Calculated properties

Crystal; Space group; Method; Result
wurtzite beryllia; P63mc; r2SCAN+rVV10; "donor level depth E_C − E_D (hydrogenic model) 220.0 meV; donor Bohr radius 4.8 angstrom; static dielectric constant for point-charge screening 6.9"
Cu2HgSnTe4; I-4; r2SCAN+rVV10; net magnetic moment μ 0.00 μB per atom
Hf2GeSb3 (001); P-4m2; RPBE; ΔE_ads of undissociated O2 at the RPBE level -1.49 eV
Ga2AlSb3; I-4m2; the study of doping limits (r2SCAN+rVV10, against HSE06's band edges); "n-type doping limit below the conduction band minimum -0.03 eV; p-type pinning level E_pin − E_VBM -0.70 eV; larger of the n-type and p-type doping limits -0.03 eV"
Cs2Rh3S6; C2/m; r²SCAN; "mass per unit volume 4.85 g/cm^3; E_compound − E_competing phases 9 meV/atom; crystal binding energy relative to isolated atoms 4.03 eV per atom; electronic density of states at the Fermi level N(E_F) 0.65 per eV per atom"
LiHf2N3; Immm; r²SCAN; "mass per unit volume 9.93 g/cm^3; E_compound − E_competing phases -103 meV/atom; crystal binding energy relative to isolated atoms 6.56 eV per atom"
Sc4NiAg3; P4/mmm; r²SCAN; average volume per atom 18.8 Å³/atom
Ho6Cu2Al; Immm; r²SCAN; mean energy for a set of vacant lattice sites 1.50 eV